Calculated properties

compound, case, theory, remark, result
GaAs (gallium arsenide), "Ga–C defect pair (Ga_As–C_As), ground-state structure at each charge state q", HSE, the spin is unsure; it may have changed its form, "change in formation energy at -2% biaxial strain in the (001) plane in the most favourable orientation (charge +1, Fermi level at the valence band top) -248 meV"
bare AlN(10-10), "ordered monolayer of the carboxylic acid C13H26O2 (R-COOH → RCOO* + H*, R = dodecyl, H* on a surface anion), 2.59 molecules per nm², 2 per cell", rev-vdW-DF2, -, number of gauche bonds in the tails 1 per cell; mean number of bonds to the surface 2 per molecule; mean bond length from the molecule's O to the surface's Al 1.88 Å